First-principles data

## orthorhombic SrMg$_{2}$Ti$_{2}$O$_{7}$ in Imm2, neutral antisite Mg on the Ti sublattice ($\mathrm{Mg_{Ti}}$), 24-atom cell, μ$_{i}$ = μ$_{i}$(pure element)
DFT-r2SCAN results
remark: doubtful
ΔE$_{f}$: 6.4 eV

## monoclinic In$_{6}$GaTe$_{4}$Se$_{3}$ in Cm, neutral antisite Se on the Te sublattice ($\mathrm{Se_{Te}}$) (site 2 of 4), 42-atom cell, μ$_{i}$ = μ$_{i}$(pure element)
BLYP results
remark: doubtful: it includes the strain energy of another functional's geometry
ΔE$_{f}$: -0.6 eV

## tetragonal Ni$_{3}$AgAl$_{4}$ in P4/mmm, neutral antisite Al on the Ag sublattice ($\mathrm{Al_{Ag}}$), 32-atom cell, μ$_{i}$ = μ$_{i}$(pure element)
DFT-HSE06 results
remark: doubtful: it includes the strain energy of another functional's geometry
ΔE$_{f}$: 0.5 eV

## tetragonal PdAu$_{4}$Ag$_{5}$ in P4/mmm, neutral vacant Ag site ($\mathrm{Va_{Ag}}$) (site 2 of 3), 40-atom cell, μ$_{i}$ = μ$_{i}$(pure element)
DFT-r2SCAN results
ΔE$_{f}$: 1.1 eV